First-principles data

[WC] ScLuO3 (R3m, rhombohedral) (remark: doubtful: it includes the strain energy of another functional's geometry): formation energy = -3.64 eV per atom
[HSE06@PBE] Li2TaNbO6 (R3), +0.75% biaxial strain in the (0001) plane: theoretical band gap = 5.42 eV
[r2SCAN] Ti2Si3C5 (P3m1, trigonal), -0.5% [0001] uniaxial strain: mean electronic relative permittivity = 10.30, long-wavelength refractive index (mean over directions) = 3.209
[PET-OMAD-S (machine-learned potential)] SnPb3SeTe3 (P4/mmm, tetragonal), -1% [110] uniaxial strain: volume = 31.3 Å³ per atom